IrSiTa (F-43m, cubic), -4.5% uniaxial strain along [111] by HSE06 → calculated band gap Eg 1.31 eV
HfO4Sn (I-4m2, tetragonal) by vdW-DF → calculated band gap Eg 2.39 eV
Ru (Pm-3n, cubic) by r2SCAN+rVV10 → density of states within about 0.2 eV of the Fermi energy 1.266 states/eV per atom
Cd2O4Sn (Pbam, orthorhombic), +1.2% biaxial strain in the (100) plane by PBEsol (remark: without LO-TO splitting) → ω_max(Γ) 585 1/cm
CoCr4MnSe8 (F-43m, cubic) by PBEsol (remark: not the ground state; without LO-TO splitting) → ω_max(Γ) 270 1/cm
GaZnZr (C2/m, monoclinic) by r2SCAN → λep 0.255, electron MFP at 300 K 8.337 nm
CdIn2O6Si (R3, rhombohedral), +1.5% biaxial strain in the (0001) plane by r2SCAN → strain perpendicular to the (0001) plane -1.243 %
TiNbZn2 (P4/mmm) by PBEsol → Debye temperature from elastic constants 389.7 K
KRbSnZn (P21/m, monoclinic), +3.6% biaxial strain in the (001) plane, other dimensions held by r2SCAN+D3(BJ)-ATM → energy relative to the unstrained structure 8.815 meV atom⁻¹, mean biaxial stress (tension positive) 0.982 GPa
Ba2FeLi (R3m, rhombohedral) by r2SCAN (remark: not the ground state) → mass density 3.398 g/cm³, ⟨dNN⟩ 3.139 Å, cell parameter a 4.768 Å, unit-cell parameter c 25.12 Å, mean Fe-site bond distance (CN = 3) 2.753 Å
S4TiV (P2/m, monoclinic), on the lattice of HfVS4 by r2SCAN+D3(BJ) → density of states within about 0.2 eV of the Fermi energy 0.376 states/eV per atom, spin polarisation near the Fermi level 83.85 %, largest single-site spin moment (m_max) 1.218 μ_B
AgS3ScSr (Cmcm, orthorhombic), on the lattice of SrScAgSe3 by r2SCAN (remark: without LO-TO splitting) → ω_max(Γ) 287 1/cm